DFT (LDA) gives tetragonal SrCa₂LaRu in No. 123 a heat of formation of -0.02 eV/atom.

DFT-PBEsol gives rhombohedral Ta₂V₃Mo in No. 166 a heat of formation of -0.15 eV/atom.